Calculations on Ca on Ga's site next to interstitial F in wurtzite GaN [P63mc] (charge -1, spin 1/2, about C1 symmetry, nucleus: Ga with 4 N at 1.93 to 1.95 Å, 4.5 Å from the atom with the most spin) with DD-PBE0 on HSE06 geometries (remark: the isotropic part lacks core polarization) yield an isotropic hf interaction constant a of ⁶⁹Ga of 14.7 MHz and a ⁶⁹Ga anisotropic hyperfine parameter b (A∥ = a + 2b) of 5.92 MHz.